DFT results

Within r2SCAN, PdLi2O2 (Immm, orthorhombic) (at 300 K) is found to have a κ_lat (a axis) of 37 W/m·K, a LTC along the b-axis of 13 W/m·K and a lattice part of the thermal conductivity along c of 17 W/m·K.
HfBaGe2O7 (C2, monoclinic) (at 600 K) was studied in r2SCAN, where its κ_lat (a axis) equals 2.4 W/m·K, its LTC along the b-axis equals 1.5 W/m·K and its lattice part of the thermal conductivity along c equals 2.6 W/m·K.